When tetragonal CaAgCuSi2 (I-4m2, No. 119) (at 4.5 GPa) is calculated with LDA, the V/N is 16.1 Å³/atom.
We ran r2SCAN on monoclinic YScC (P2/m, No. 10) (+0.8% uniaxial strain along [010]) and found that its V/N is 20.5 Å³/atom.
When LaRu2SiAs (I4mm) (-1% biaxial strain in the (001) plane) is calculated with HISS, the V/N is 17.6 Å³/atom.
When cubic Mg2LuAg (F-43m, No. 216) is calculated with MS2, the V/N is 21.0 Å³/atom.